DFT-PBE gives the HfTiSi2 (010) surface (space group Pmc2_1) (5.1 Å thick) a mean nearest-neighbour distance of 2.518 Å, a geometric slab thickness excluding atomic radii of 4.282 Å and a minimum interatomic distance of 2.395 Å. DFT (LDA) predicts that the TiTaGe2Si2 (110) surface (space group F222) (4.2 Å thick) has a mean nearest-neighbour distance of 2.505 Å, a geometric slab thickness excluding atomic radii of 3.096 Å and a minimum interatomic distance of 2.467 Å. DFT-PBEsol gives the (010) surface of CuAuTe (space group Cmcm) (4.4 Å film) a mean nearest-neighbour distance of 2.542 Å, a geometric slab thickness excluding atomic radii of 3.666 Å and a minimum interatomic distance of 2.492 Å. DFT-PBEsol gives a slab cut parallel to the (10-10) plane of MnPdGe (≈10 Å thick, Pd → Hf substitution at the outermost Pd sites) a mean nearest-neighbour distance of 2.576 Å, a separation of the outermost nuclei along the surface normal of 9.136 Å and a nearest-neighbor distance between a substituted site and the rest of the film of 2.749 Å. DFT-PBE predicts that the (11-20) surface of Pb3C2Ge (space group P3m1) (6.0 Å film) has a mean nearest-neighbour distance of 2.190 Å, a geometric slab thickness excluding atomic radii of 5.860 Å and a minimum interatomic distance of 1.283 Å. DFT-PBEsol gives the L11 NiCu (10-10) surface (space group R-3m) (4.3 Å thick) a mean nearest-neighbour distance of 2.367 Å, a geometric slab thickness excluding atomic radii of 3.305 Å and a minimum interatomic distance of 2.338 Å. DFT-PBEsol gives the CoPd (11-20) surface (space group P-6m2) (6.6 Å thick) a mean nearest-neighbour distance of 2.421 Å, a geometric slab thickness excluding atomic radii of 5.442 Å and a minimum interatomic distance of 2.290 Å. DFT (r2SCAN) predicts that the (110) facet of BSb (boron antimonide) (space group F-43m) (9.2 Å thick) has a mean nearest-neighbour distance of 2.242 Å, a geometric slab thickness excluding atomic radii of 7.849 Å and a minimum interatomic distance of 2.209 Å. DFT (r2SCAN) gives the (110) surface of Ti2RuCu (space group P4/mmm) (4.3 Å film) a mean nearest-neighbour distance of 2.487 Å, a geometric slab thickness excluding atomic radii of 2.162 Å and a minimum interatomic distance of 2.474 Å. DFT-PBEsol predicts that the Y2HfGeO7 (010) surface (space group Cm) (13.9 Å thick) has a mean nearest-neighbour distance of 1.906 Å, a geometric slab thickness excluding atomic radii of 12.80 Å and a minimum interatomic distance of 1.739 Å. DFT-PBE gives the (100) surface of GaSb (space group I-4m2) (11.1 Å film) a mean nearest-neighbour distance of 2.898 Å, a geometric slab thickness excluding atomic radii of 9.208 Å and a minimum interatomic distance of 2.893 Å. PBE+D3(BJ) gives a two-dimensional structure of Mo2V2Se3Te5 (space group Pm) (2L) a mean nearest-neighbour distance of 2.617 Å, a separation of the outermost nuclei along the surface normal of 23.03 Å and a mean spacing of neighbouring layers of 12.70 Å. DFT (r2SCAN) predicts that the cubic vanadium monocarbide (001) surface (22.6 Å thick) has a mean nearest-neighbour distance of 2.037 Å, a geometric slab thickness excluding atomic radii of 20.82 Å and a minimum interatomic distance of 1.923 Å. DFT (r2SCAN) predicts that the WRuN (100) surface (space group P4/nmm) (7.0 Å thick) has a mean nearest-neighbour distance of 2.179 Å, a geometric slab thickness excluding atomic radii of 5.665 Å and a minimum interatomic distance of 1.994 Å. DFT-PBEsol predicts that the LaFeSi (100) surface (space group P4/nmm) (10.1 Å thick) has a mean nearest-neighbour distance of 2.445 Å, a geometric slab thickness excluding atomic radii of 8.639 Å and a minimum interatomic distance of 2.255 Å. DFT-PBEsol predicts that the (111) surface of Mo (space group Im-3m) (6.3 Å film) has a mean nearest-neighbour distance of 2.593 Å, a geometric slab thickness excluding atomic radii of 5.014 Å and a minimum interatomic distance of 2.507 Å. DFT-PBEsol gives the (10-10) facet of niggliite (PtSn) (7.1 Å thick) a mean nearest-neighbour distance of 2.675 Å, a geometric slab thickness excluding atomic radii of 5.546 Å and a minimum interatomic distance of 2.666 Å. DFT-PBEsol predicts that the TiSiGe (110) surface (space group F222) (8.4 Å thick) has a mean nearest-neighbour distance of 2.524 Å, a geometric slab thickness excluding atomic radii of 7.462 Å and a minimum interatomic distance of 2.483 Å. DFT-PBEsol predicts that the (11-20) surface of InGa2ScN4 (space group P3m1) (5.0 Å film) has a mean nearest-neighbour distance of 1.947 Å, a geometric slab thickness excluding atomic radii of 3.645 Å and a minimum interatomic distance of 1.853 Å. DFT (r2SCAN) gives the (110) facet of TaP (tantalum phosphide) (space group I4_1md) (7.1 Å thick) a mean nearest-neighbour distance of 2.454 Å, a geometric slab thickness excluding atomic radii of 6.161 Å and a minimum interatomic distance of 2.362 Å. DFT-PBE predicts that the η2-AlCu (100) surface (15.9 Å thick) has a mean nearest-neighbour distance of 2.467 Å, a geometric slab thickness excluding atomic radii of 14.57 Å and a minimum interatomic distance of 2.355 Å. DFT-PBEsol predicts that the (11-20) surface of Ga2AlPSb2 (space group P3m1) (6.3 Å film) has a mean nearest-neighbour distance of 2.504 Å, a geometric slab thickness excluding atomic radii of 4.971 Å and a minimum interatomic distance of 2.329 Å. DFT (r2SCAN) gives the LuAgSe2 (001) surface (space group P2_12_12_1) (6.7 Å thick) a mean nearest-neighbour distance of 2.557 Å, a geometric slab thickness excluding atomic radii of 6.379 Å and a minimum interatomic distance of 2.487 Å. DFT-PBE predicts that the NaMnP (100) surface (space group P4/nmm) (7.5 Å thick) has a mean nearest-neighbour distance of 2.504 Å, a geometric slab thickness excluding atomic radii of 6.143 Å and a minimum interatomic distance of 2.248 Å. DFT (r2SCAN) gives the (11-20) surface of MgZnO2 (space group P3m1) (6.5 Å film) a mean nearest-neighbour distance of 1.904 Å, a geometric slab thickness excluding atomic radii of 4.958 Å and a minimum interatomic distance of 1.866 Å. DFT-PBEsol predicts that the (001) facet of PtS2 (platinum(IV) sulfide) (space group Pnnm) (5.5 Å thick) has a mean nearest-neighbour distance of 2.171 Å, a geometric slab thickness excluding atomic radii of 3.529 Å and a minimum interatomic distance of 2.091 Å. DFT-PBE gives the (001) surface of PdTe2 (space group Pa-3) (16.9 Å film) a mean nearest-neighbour distance of 2.741 Å, a geometric slab thickness excluding atomic radii of 15.28 Å and a minimum interatomic distance of 2.727 Å. DFT-PBEsol predicts that the (001) surface of TiTaSi4 (space group P2/c) (6.2 Å film) has a mean nearest-neighbour distance of 2.454 Å, a geometric slab thickness excluding atomic radii of 5.521 Å and a minimum interatomic distance of 2.388 Å. DFT (LDA) gives the (111) facet of Li3Sb (lithium antimonide) (space group Pm-3m) (9.5 Å thick) a mean nearest-neighbour distance of 2.847 Å, a geometric slab thickness excluding atomic radii of 7.035 Å and a minimum interatomic distance of 2.823 Å. DFT-PBEsol predicts that the (100) surface of TaWO4 (space group Cmmm) (3.5 Å film) has a mean nearest-neighbour distance of 1.953 Å, a geometric slab thickness excluding atomic radii of 2.676 Å and a minimum interatomic distance of 1.921 Å. DFT-PBE gives the (100) surface of TiCoNiSi6 (space group I4mm) (5.5 Å film) a mean nearest-neighbour distance of 2.347 Å, a geometric slab thickness excluding atomic radii of 3.872 Å and a minimum interatomic distance of 2.243 Å. DFT-PBE gives the (100) surface of GeAs (space group I4mm) (9.3 Å film) a mean nearest-neighbour distance of 2.519 Å, a geometric slab thickness excluding atomic radii of 7.340 Å and a minimum interatomic distance of 2.494 Å.